Computed values

- Bi2Pt4Sb2Ti3 (001) (space group I-42m, no. 121), terminated by half a plane of TiBi2, with 2 Pt beneath: r2SCAN specific surface energy 1.46 J/m²
- zinc-blende AsIn, B at an interstitial site (B_{i}): r2SCAN+rVV10 with HSE06 band edges (remark: further charges may be stable) unpaired-electron count n_unp at a net charge of +3 0.00, unpaired-electron count n_unp at a net charge of +2 1, unpaired-electron count n_unp at a net charge of +1 0.00